Computed values

Hf0.5Zr0.5O2 (polar orthorhombic, Pca2_1) co-doped with La on 6.25% and Si on 3.12% of cation sites, with charge-compensating vacancies on 1.56% of the O sublattice, zero stress, single Zr15Hf14La2SiO63 SQS, homogeneous polarization switching via the tetragonal phase
functional: HSE06 on r2SCAN+rVV10 geometries
remark: not checked against measurements; includes an atom's hop to another site
transition-state energy for polarization switching, relative to the initial polar state: 33.3 meV per formula unit

ruthenium incorporated at one Al lattice site 2.8 Å beneath the RuAl(100) surface (Al-terminated)
functional: r2SCAN+rVV10 on rescaled rev-vdW-DF2 geometries
remark: the same calculation in rev-vdW-DF2 missed its lab check on pure metals; magnetic, but relaxed without spin; reference state: magnetic, but relaxed without spin
impurity segregation energy, E(this site) − E(same site type 5.8 Å deep): 0.11 eV

bare Ge(100), with buckled dimers (p(2×2)), F atom (bonded to Ge of the surface; one of 3 alike) of reacted ClF3 (split into Cl (on Ge) and 3 × F (on Ge)), coverage 0.78 per nm²
functional: r2SCAN ΔSCF on r2SCAN+rVV10 geometries
remark: not checked against measurements; other products may be lower
F 1s binding energy shift relative to the average over inequivalent F atoms bonded to Cl in gas-phase ClF3: -4.37 eV
initial-state part of the F 1s shift (relative to F bonded to Cl in gaseous ClF3, the mean over its unlike such atoms): -2.38 eV
final-state (screening) part of the F 1s shift (relative to F bonded to Cl in gaseous ClF3, the mean over its unlike such atoms): -1.99 eV

CuBe (space group Pm-3m)
functional: HSE
remark: not checked against measurements
ballistic conductance per unit area across the (001) plane: 1.15 ×10¹⁵ S/m²
ballistic conductance per unit area across the (110) plane: 1.16 ×10¹⁵ S/m²
ballistic conductance per unit area across the (111) plane: 1.23 ×10¹⁵ S/m²
orientation-averaged ballistic conductance per unit area: 1.18 ×10¹⁵ S/m²

gaseous Mo(iPrCp)H, name: hydrido(isopropylcyclopentadienyl)molybdenum
functional: ωB97M-V//ωB97X-D3(BJ)
remark: a ground state's spin is unsure
Mo 4d contribution to the hole orbital after ionisation without geometry relaxation: 81 %
C 2p contribution to the hole orbital after ionisation without geometry relaxation: 17 %
RMS radius of the vertically ionized orbital: 1.5 Å

Ga(acac)3 on an unpassivated Cu(111) surface, molecular adsorbate, areal density 0.67 nm⁻²
functional: rev-vdW-DF2
remark: the same calculation in r2SCAN+rVV10 missed its lab check
E_ad (negative values indicate attraction to the surface): -0.79 eV

Ga-substituted Al0.75Sc0.25N in the zinc blende structure, with a Ga cation site fraction of 25%, 0 GPa, Al24Sc12Ga12N48 quasirandom supercell, single configuration
functional: r²SCAN
unit-cell parameter a: 4.528 Å

COS adsorbed on α-cristobalite SiO2(101) with 2.4 × 10¹⁴ OSiMe3 and 2.4 × 10¹⁴ OH per cm², molecular adsorbate, areal density 0.61 nm⁻²
functional: RPBE-D3//r2SCAN+rVV10
remark: not checked against measurements; one of several forms of this termination; at best metastable, as a reacted form is lower in r2SCAN+rVV10
E_ad (negative values indicate attraction to the surface): -0.30 eV

pristine Mo(110), trimethylindium adsorbed on a full inhibitor layer of butanethiol (bound by BuSH → C4H9S* + ½ H2; 5.9 per nm²), 1.54 nm² surface unit cell
functional: optB88-vdW//r2SCAN+rVV10
remark: not checked against measurements
E_ads of the molecule (negative = bound): -0.55 eV

w-AlN:Lu with Lu at 8.33% of cation sites, (0001) epitaxial film, +1% biaxial strain, alloy modeled by one Al44Lu4N48 SQS
functional: r²SCAN
remark: the same calculation in r2SCAN+rVV10 missed its lab check
ε_∞,⊥: 4.42
ε_∞,∥: 4.60

the Σ9 (221)[1-10] symmetric tilt grain boundary in fluorite NiSi2
functional: r²SCAN
radius of the largest empty sphere, measured to the nearest atom center: 2.54 Å

clean (100) surface of TiN, reaction Ta(NMe2)5 → C10H29N5Ta* + H* (by C-H scission, with the H going to the surface's N; Ta(NMe2)5 = pentakis(dimethylamido)tantalum), 1.16 nm² surface unit cell
functional: optB88-vdW//r2SCAN+rVV10
remark: r2SCAN+rVV10 missed its lab check on barriers; crowded by its periodic images
E_a from the adsorbed state: 1.12 eV
energy of the transition state with respect to the separated reactants: -0.67 eV

a free-standing (100) film of 6 cation layers cut from anatase (I41/amd) TiO2, bare
functional: r2SCAN+rVV10
remark: this method missed its lab check
cation interlayer relaxation Δd_1,2 vs. bulk (counted from the surface inward, top and bottom averaged): -16.0 %
cation interlayer relaxation Δd_2,3 vs. bulk (counted from the surface inward, top and bottom averaged): 14.4 %
cation interlayer relaxation Δd_3,4 vs. bulk (counted from the surface inward, top and bottom averaged): -12.4 %

gas-phase reaction e + AlF2 → AlF + F⁺ + 2e
functional: PBE0-D3(BJ)//ωB97X-D3(BJ)
remark: not checked against measurements
thermochemical threshold at 0 K: 21.93 eV

NaCl-type GaN with 25% Mg and 25% Si substitution on the cation sublattice, 0 GPa, Ga24Mg12Si12N48 quasirandom supercell, single configuration
functional: LDA
remark: not checked against measurements
unit-cell parameter a: 4.137 Å

reduced-density amorphous InGaZnO4 (ρ = 5.24 g cm⁻³), O atom (bonded to 2 In and 2 Zn; 3.19 Å from the defect) at an O vacancy holding one H (charge -1; as H on metal; the missing O was bonded to 2 In and 2 Zn; nearest metals Zn at 2.1 Å, In at 2.2 Å, In at 2.3 Å, Zn at 2.3 Å and Ga at 3.4 Å)
functional: r²SCAN
remark: such values missed their lab check; a learned potential made the glass; it may ionize in a larger cell; metals trap two of the electrons, and in HSE06 such forms are almost never as stable as charge +1; the sign means little, as η is near 1
electric quadrupole coupling constant C_Q of the O-17 nucleus: -1.87 MHz
η_Q: 0.95